Computed values

Ca₅Si₃ (space group Fmmm, No. 69), Al_Si defect (8-fold site), substituted fraction x = 1/12 by PBE (remark: doubtful) -> DOS near EF (about ±0.4 eV) 0.459 states/eV per atom